## ErPtAl (Pnma)
r²SCAN results
colour parameter L*: 77
CIELAB a*: 5
b* (CIELAB color): 2
CIELAB chroma C*: 5

## Sr2AgAu3In4 (P-4m2)
r²SCAN results
imaginary part of the interband dielectric function at 0.5 eV: 92
imaginary part of the interband dielectric function at 0.75 eV: 33
imaginary part of the interband dielectric function at 1 eV: 26
imaginary part of the interband dielectric function at 1.25 eV: 20
imaginary part of the interband dielectric function at 1.5 eV: 18
imaginary part of the interband dielectric function at 2 eV: 16

## NaPt2Se3 (P63mc)
r²SCAN results
bulk modulus B0: 37 GPa

## Ti3Fe8Ge (R3m)
r²SCAN results
total magnetic moment per atom: 1.3 μB/atom